At the optB86b-vdW level, Sc4TiVPd6 (C2/m, monoclinic) (remark: doubtful: it includes the strain energy of another functional's geometry) shows an energy of mixing from Sc2TiPd3 and Sc2VPd3 in the Cmmm structure of -7.960 meV/atom.